Simulation summary

HSE12 gives the (110) surface of Ba2PoMnO6 (Fm-3m) (11.6 Å film) (remark: not the ground state) an electron affinity of 3.70 eV.